Simulation summary

r²SCAN gives amorphous Ga30Ge15Se55 (remark: a learned potential made the glass) a static relative permittivity of 12.8.
r²SCAN predicts that Si₃₀N₂₂H₄₈ glass (2.353 g/cm3) (remark: a learned potential made the glass) has a static relative permittivity of 7.77.
r²SCAN gives Si₀.₆₉B₀.₁₈Zr₀.₁₃O₀.₆₂₂N₀.₈₅₉ glass (remark: a learned potential made the glass) a static relative permittivity of 8.11.
r²SCAN predicts that Ga₂₈Ge₂₂Sb₅Se₄₅ glass (remark: a learned potential made the glass) has a static relative permittivity of 18.8.
r²SCAN gives amorphous Ge50Se36S14 (remark: a learned potential made the glass) a static relative permittivity of 20.0.
r²SCAN gives Si₃₂C₃₀N₃₈ glass (3.120 g/cm3) (remark: a learned potential made the glass) a static relative permittivity of 11.1.
r²SCAN gives amorphous Sb20Ag15Ge15Se50 (remark: a learned potential made the glass) a static relative permittivity of 21.7.
r²SCAN predicts that amorphous Ti51Al49 oxide (remark: a learned potential made the glass) has a static relative permittivity of 17.5.
r²SCAN predicts that 46.7Al₂O₃-20Y₂O₃-33.3SiO₂ glass (mol%) (remark: a learned potential made the glass) has a static relative permittivity of 9.28.
r²SCAN gives amorphous Zn75Sn20Mg5 oxide (remark: a learned potential made the glass) a static relative permittivity of 14.5.
r²SCAN gives Si₀.₇₅Zr₀.₂₅O₁.₃₃₃N₀.₄₄₄ glass (remark: a learned potential made the glass) a static relative permittivity of 7.61.
r²SCAN gives 69.3SiO₂-16.3Y₂O₃-14.4Al₂O₃ glass (mol%) (remark: a learned potential made the glass) a static relative permittivity of 8.53.
r²SCAN predicts that Ge₂₅Ga₂₀As₆Se₄₉ glass (remark: a learned potential made the glass) has a static relative permittivity of 15.8.
r²SCAN predicts that Si₀.₉Ca₀.₁O₁.₅₀₂N₀.₂₆₅ glass (remark: a learned potential made the glass) has a static relative permittivity of 5.66.
r²SCAN gives Hf₀.₅Sc₀.₃₅Al₀.₁₅O₀.₇N₀.₇ glass (remark: a learned potential made the glass) a static relative permittivity of 21.3.
r²SCAN predicts that 59.1B₂O₃-14.8Y₂O₃-26.1SiO₂ glass (mol%) (remark: a learned potential made the glass) has a static relative permittivity of 6.32.
r²SCAN predicts that amorphous Zr51Ti49 oxide (remark: a learned potential made the glass) has a static relative permittivity of 25.5.
r²SCAN predicts that 90.5Ta₂O₅-9.5GeO₂ glass (mol%) (remark: a learned potential made the glass) has a static relative permittivity of 18.5.
r²SCAN predicts that amorphous Si52Al31Zr17 oxynitride with 52% N (remark: a learned potential made the glass) has a static relative permittivity of 10.8.
r²SCAN predicts that 55.7B₂O₃-33Al₂O₃-11.3ZnO glass (mol%) (remark: a learned potential made the glass) has a static relative permittivity of 5.84.
r²SCAN predicts that Si₀.₇₉Mg₀.₂₁O₀.₈₄N₀.₆₃₃ glass (remark: a learned potential made the glass) has a static relative permittivity of 7.97.
r²SCAN predicts that 47.2TiO₂-25.6HfO₂-24.6ZrO₂-2.6Al₂O₃ glass (mol%) (remark: a learned potential made the glass) has a static relative permittivity of 24.0.
r²SCAN predicts that Hf₀.₉₁Al₀.₀₉O₀.₇₈₂N₀.₇₈₂ glass (remark: a learned potential made the glass) has a static relative permittivity of 24.0.
r²SCAN predicts that amorphous As5Se51S44 (remark: a learned potential made the glass) has a static relative permittivity of 6.34.
r²SCAN predicts that Sb₃₂Ge₂₅Ga₁₃Se₃₀ glass (remark: a learned potential made the glass) has a static relative permittivity of 28.6.
r²SCAN predicts that amorphous Si94Zr6 oxynitride with 57% N (remark: a learned potential made the glass) has a static relative permittivity of 7.25.
r²SCAN predicts that Si₅B₅₁C₂₉N₁₅ glass (2.797 g/cm3) (remark: a learned potential made the glass) has a static relative permittivity of 11.8.
r²SCAN predicts that 82.4ZnO-7In₂O₃-10.7SiO₂ glass (mol%) (remark: a learned potential made the glass) has a static relative permittivity of 11.6.
r²SCAN gives 66.7HfO₂-17.3Ta₂O₅-16Nb₂O₅ glass (mol%) (remark: a learned potential made the glass) a static relative permittivity of 19.1.
r²SCAN gives amorphous Si50B40Li10 oxide (remark: a learned potential made the glass) a static relative permittivity of 4.17.
r²SCAN predicts that Sb₃₇Se₆₃ glass (remark: a learned potential made the glass) has a static relative permittivity of 24.7.
r²SCAN gives 50.4Al₂O₃-42.5GeO₂-7.1Y₂O₃ glass (mol%) (remark: a learned potential made the glass) a static relative permittivity of 9.49.